- Ba$_2$AgTeO$_6$ in I4/m, (001)-oriented surface, terminated by half a plane of Ba, with O beneath, from the bulk band edges: r2SCAN valence band maximum below the vacuum level 3.59 eV
- BiInO$_3$ (bismuth indate) in C2/c, (11$\bar{1}$)-oriented surface, O-terminated, with BiO beneath, from the bulk band edges: r2SCAN conduction band minimum below the vacuum level 3.53 eV
- monoclinic zinc diarsenide, Ge$_{\mathrm{As}}$, Wyckoff site 4e at 0.39, 0.58, 0.72, growth conditions giving the lowest defect formation energy: r²SCAN with HSE06 band edges formation energy for E$_F$ in the middle of the band gap 0.68 eV
- Ba3Mn2IrO9 in R-3m: r2SCAN formation enthalpy -2.33 eV atom⁻¹